formula & symmetry & system & functional & result & measured \\
\hline
Au$_{2}$CuSn$_{3}$ & C2/m & - & DFT-r2SCAN & lattice constant a 13.07 Å; lattice constant b 4.308 Å; lattice constant c 9.162 Å; density 10.47 g/cm³; mean distance to the nearest neighbour 2.703 Å; β of the conventional cell 91.29 ° & - \\
Lu$_{2}$NiAlO$_{6}$ & P4/mmm & pressurized to 4.5 GPa & DFT-PBE & lattice constant a 3.681 Å; lattice constant c 7.288 Å; density 8.939 g/cm³; mean distance to the nearest neighbour 1.978 Å; mean distance from the Lu site to its 12 nearest neighbours 2.594 Å & - \\
zincblende ZnS & - & +1% [111] uniaxial strain & DFT-PBEsol & lattice constant a 5.368 Å; density 4.184 g/cm³; mean distance to the nearest neighbour 2.323 Å; shortest distance from Zn to its first shell of neighbours 2.323 Å; longest distance from Zn to its first shell of neighbours 2.330 Å; mean transverse strain -0.239 % & unstrained ZnS (cubic, F-43m): a = 5.41 Å (300 K); unstrained ZnS (sphalerite, F-43m): density = 4.09 g/cm³ \\
Mg$_{3}$MnSi$_{2}$O$_{8}$ & P2$_{1}$/c & - & PBE+U & lattice constant a 4.854 Å; lattice constant b 10.37 Å; lattice constant c 7.774 Å; β of the conventional cell 128.2 ° & - \\
Co$_{4}$B$_{3}$ & C2/c & -1.5% [010] uniaxial strain & DFT-PBEsol & lattice constant a 6.276 Å; lattice constant b 4.772 Å; lattice constant c 7.614 Å; density 7.967 g/cm³; mean distance to the nearest neighbour 1.944 Å; shortest distance from B to its first shell of neighbours 1.861 Å & - \\
beta-CsCl & - & pressurized to 4 GPa & DFT-r2SCAN & lattice constant a 6.606 Å; density 3.879 g/cm³; mean distance to the nearest neighbour 3.303 Å; shortest distance from Cl to its first shell of neighbours 3.303 Å; longest distance from Cl to its first shell of neighbours 3.303 Å; change in volume -16.05 % & CsCl (halite type, Fm-3m) at ambient pressure: density = 3.23 g/cm³ (high-temperature phase); CsCl (rock-salt, Fm-3m) at ambient pressure: a = 7.034 Å \\
AgAlB$_{4}$C$_{4}$ & P2/m & +0.5% [001] uniaxial strain & DFT-PBE & lattice constant a 4.715 Å; lattice constant b 2.767 Å; lattice constant c 7.685 Å; density 3.874 g/cm³; mean distance to the nearest neighbour 1.686 Å; shortest distance from C to its first shell of neighbours 1.545 Å & - \\
Sr2HfTiO6 & Amm2 & -2% biaxial strain in the (001) plane & DFT-PBEsol & lattice constant a 7.762 Å; lattice constant b 5.581 Å; lattice constant c 5.832 Å; density 6.541 g/cm³; mean distance to the nearest neighbour 2.056 Å; shortest distance from Ti to its first shell of neighbours 1.848 Å & - \\